Computed values

TASK on r2SCAN geometries run on GaSb (space group F-43m) doped with 5.5×10²⁰ cm⁻³ Bi occupying 3.12% of the Sb sublattice, periodic impurity array (q = 0), undoped r2SCAN+rVV10 latt. params., w/o SOC (remark: not checked against measurements) finished: energy of the conduction valley at L relative to the band edge (undoped host) = 0.225 eV, change on doping in the energy of the conduction valley at L relative to the band edge = 0.019 eV, energy of the conduction valley at 0.81 of the way from Γ to X relative to the band edge (undoped host) = 0.684 eV, change on doping in the energy of the conduction valley at 0.81 of the way from Γ to X relative to the band edge = 0.037 eV